Within transition-state theory on r²SCAN+rVV10 (no better than guessing on published processes), the initial uptake of RuO4 after the inhibitor butyl(dimethylamino)dimethylsilane (100 Pa; a full layer wherever it stays) on uncovered Ru(0001) compared with a SiOCH surrogate, methylated amorphous SiO2 carrying 2.8 Si-bound CH3 and 1.4 OH per nm² (precursor at 10 Pa) (remark: this method missed its lab check on sticking probabilities; first steps on ideal surfaces, not a film's selectivity; one patch of a glass that a learned potential made; the slab may have a lower form; this approach missed its lab check on selectivity; uptake on Ru(0001) may be too high; uptake on SiOCH may be too low) is found to have a log10 of the Ru(0001)/SiOCH uptake rate ratio at 150 °C of 9.7, a log10 of the Ru(0001)/SiOCH uptake rate ratio at 250 °C of 8.4 and a log10 of the Ru(0001)/SiOCH uptake rate ratio at 350 °C of 7.8.